Simulation summary

r2SCAN+rVV10 gives the band of the bend of CH bonded to two C and Hf (mixed with the C-C stretch of CH bonded to two C and Hf; the highest in wavenumber of 6 such; 2 modes per cell) at the reacting site after the step O-H* + (O)2Hf(C5H5)(NMe2)* → (O)3Hf(C5H5)* + HNMe2 (earlier: HfCp(NMe2)3 binds at O-H and loses NMe2 as HNMe2, then the grafted group loses NMe2 as HNMe2 to another O-H) on a-SiO2 with 4.1 surface OH sites per nm² (1.5 nm² cell) (remark: not checked against measurements; one small patch, and a learned potential made the glass; the product may have lower forms) an IR band intensity per simulation cell (electric field along the surface normal) of 0.1 km/mol.

PBEsol predicts that the band of the rock of CH3 bonded to N (the highest in wavenumber of 4 such; one mode per cell) at the reacting site after the step SiMe3(NMe2) → SiMe3* + NMe2* on Mo(110) bearing 0.5 ML O at threefold hollow sites in a (2×1) arrangement (1.1 nm² cell) (remark: not checked against measurements; the product may have lower forms) has an IR band intensity per simulation cell (electric field along the surface normal) of 1.6 km/mol.

PBEsol gives the band of the C-H stretch of CH bonded to two C (one mode per cell) at the reacting site before the step C5H5* + H* → CpH (earlier: CpH dissociates at a bond to H) on uncovered (0001) face of ruthenium (1.0 nm² cell) (remark: not checked against measurements) an IR band intensity per simulation cell (electric field along the surface normal) of 0.9 km/mol.

PBEsol predicts that the band of the antisymmetric C-H stretch of CH3 bonded to Si (6 modes per cell) at the reacting site after the step SiHMe3 → SiMe3* + H* on uncovered (111) face of iridium (1.0 nm² cell) (remark: not checked against measurements; the product may have lower forms) has an IR band intensity per simulation cell (electric field along the surface normal) of 18 km/mol.

rev-vdW-DF2 predicts that the band of the wag of SiH2 bonded to C and Ge (mixed with the rock of CH3 bonded to Si; Si-C stretch of CH3 bonded to Si; one mode per cell) at the reacting site after the step SiH3CH3(g) → SiH2CH3* + H* (at two bonded surface atoms (bare Ge and bare Ge)) on otherwise H-covered Si(110) (1.3 nm² cell) (remark: not checked against measurements; the product may have lower forms) has an IR band intensity per simulation cell (electric field along the surface normal) of 6.0 km/mol.

PBEsol predicts that the band of the twist of CH2 bonded to C and N (mixed with the wag of CH2 bonded to C and N; the higher in wavenumber of 2 such; one mode per cell) at the reacting site before the step O-H* + O-SiH2(NEt2)* → (O)2SiH2* + HNEt2 (earlier: SiH2(NEt2)2 binds at O-H and loses NEt2 as HNEt2) on a-InGaZnO4 with 6.9 surface OH sites per nm² (1.2 nm² cell) (remark: not checked against measurements; one small patch, and a learned potential made the glass; rough, from few k-points) has an IR intensity per cell summed over both in-plane directions of 0.4 km/mol.

rev-vdW-DF2 predicts that the band of the skeletal bend at CH bonded to two C and Rh (the 2nd highest in wavenumber of 3 such; 2 modes per cell) at the reacting site before the step C5H5* + H* → CpH (earlier: CpH dissociates at a bond to H) on bare Rh(111) (1.0 nm² cell) (remark: not checked against measurements) has an IR band intensity per simulation cell (electric field along the surface normal) of 0.0 km/mol.

rev-vdW-DF2 predicts that the band of the O-H stretch of weakly hydrogen-bonded OH bonded to two Hf (one mode per cell) at the reacting site before the step O-H* + O-MoO2Cl* → (O)2MoO2* + HCl (earlier: MoO2Cl2 binds at O-H and loses Cl as HCl) on hydroxylated (001) surface of monoclinic HfO2 with 7.6 bridging OH groups per nm² (1.1 nm² cell) (remark: not checked against measurements) has an IR band intensity per simulation cell (electric field along the surface normal) of 33 km/mol.